Compound & Space group & Theory & Remark & Result \\
\hline
Ac2SeF4 & R-3m & DFT-r2SCAN & - & calculated Eg (direct) 4.28 eV; calculated SOC-corrected band gap 4.11 eV \\
EuNi(OH)₂Cl₂ & P3m1 & DFT-HSE06 & - & calculated Eg (direct) 0.86 eV \\
C12H17N4O6P & Pmn21 & DFT-HSE06 & - & calculated Eg (direct) 4.09 eV; calculated SOC-corrected band gap 4.09 eV \\
FrSrSb & P4/nmm & DFT-HSE06 & - & calculated Eg (direct) 1.75 eV; calculated SOC-corrected band gap 1.54 eV; calculated SOC-corrected minimum direct gap 1.58 eV \\
Tl₃ErBr₆ & C2 & DFT-HSE06 & 4f levels left out & calculated Eg (direct) 4.03 eV \\
Sr₂LaTaN₄ & Pmn2₁ & DFT-HSE06 & - & calculated Eg (direct) 2.80 eV; calculated SOC-corrected band gap 2.77 eV; calculated SOC-corrected minimum direct gap 2.80 eV \\
C₃₀H₃₄ & P1̄ & r2SCAN+rVV10 & - & calculated Eg (direct) 0.92 eV \\
In₂GaVO₆ & R3 & DFT-HSE06 & - & calculated Eg (direct) 2.43 eV \\